DFT results

## Ca1 Ga2 Ni1 (Cmcm)
r²SCAN+rVV10 results
ΔE_f: -0.5 eV atom⁻¹

## F6 Li1 Rb1 Sn1 (P312)
DFT (r2SCAN) results
ΔE_f: -3.0 eV atom⁻¹

## At1 Po1 Rh1 (C2/m)
rev-vdW-DF2 results
remark: doubtful: it includes the strain energy of another functional's geometry
ΔE_f: -0.1 eV atom⁻¹

## Bi3 Ga1 S3 Se2 Te1 (Pm)
DFT (LDA) results
remark: doubtful: it includes the strain energy of another functional's geometry
ΔE_f: -0.4 eV atom⁻¹

## Cs1 K1 Mg1 Te2 (C2/m)
PET-OMAD-S (machine-learned potential) results
ΔE_f: -1.0 eV atom⁻¹

## Co2 Ge4 Ti3 (C2/m)
DFT (r2SCAN) results
ΔE_f: -0.4 eV atom⁻¹

## Mg3 Rh1 Zn8 (R3m)
hybrid DFT (HSE06) results
remark: doubtful: it includes the strain energy of another functional's geometry
ΔE_f: -0.2 eV atom⁻¹

## SnGe7Se8 (Cm)
PET-OMat-S (machine-learned potential) results
remark: doubtful: it includes the strain energy of another functional's geometry
ΔE_f: -0.2 eV atom⁻¹

## Al2 Nb1 O8 Ta1 (Cm)
rev-vdW-DF2 results
remark: doubtful: it includes the strain energy of another functional's geometry
ΔE_f: -3.1 eV atom⁻¹

## Al2 B4 Mo3 Ni1 (Cm)
DFT (r2SCAN) results
ΔE_f: -0.3 eV atom⁻¹

## Mo3 S6 Se4 W2 (Cm)
rVV10 results
ΔE_f: -0.8 eV atom⁻¹

## Al1 Y1 (Cmcm)
DFT (LDA) results
remark: doubtful: it includes the strain energy of another functional's geometry
ΔE_f: -0.4 eV atom⁻¹

## Al3 Nb2 Rh1 (P63/mmc)
MS-B86bl results
ΔE_f: -0.6 eV atom⁻¹

## Al1 Ga2 Ni2 (P-3m1)
DFT (r2SCAN) results
ΔE_f: -0.5 eV atom⁻¹

## NiAs-type BaO (P63/mmc)
DFT (PBEsol) results
ΔE_f: -2.6 eV atom⁻¹
measured: BaO (cubic, Fm-3m): formation enthalpy -548.1 kJ/mol (298 K)

## Cr3 Mn1 Ru1 V3 (Pmmm)
DFT (PBEsol) results
ΔE_f: -0.2 eV atom⁻¹

## Al5 Ni1 Rh6 (Cmmm)
hybrid DFT (HSE06) results
remark: doubtful: it includes the strain energy of another functional's geometry
ΔE_f: -1.2 eV atom⁻¹

## Al2 In1 Mn1 S8 Zn2 (C2/m)
BLYP results
remark: doubtful: it includes the strain energy of another functional's geometry
ΔE_f: -0.8 eV atom⁻¹

## Bi2 Br1 I5 (P1)
PET-OMAD-S+D3(BJ) (machine-learned potential) results
ΔE_f: -0.9 eV atom⁻¹

## Sn5GeSi2C4 (P1)
MACE-MPA-0 (machine-learned potential) results
ΔE_f: 0.5 eV atom⁻¹

## Ca1 P4 Sr2 (Fdd2)
hybrid DFT (HSE06) results
ΔE_f: -1.0 eV atom⁻¹

## La1 P1 S1 (Pnma)
PET-OMAD-S+D3(BJ) (machine-learned potential) results
ΔE_f: -1.6 eV atom⁻¹

## Mg1 Nb2 Rh3 (P4/mmm)
hybrid DFT (HSE06) results
remark: doubtful: it includes the strain energy of another functional's geometry
ΔE_f: -0.6 eV atom⁻¹

## Nb2 Se1 (P4/nmm)
DFT (LDA) results
remark: doubtful: it includes the strain energy of another functional's geometry
ΔE_f: -0.6 eV atom⁻¹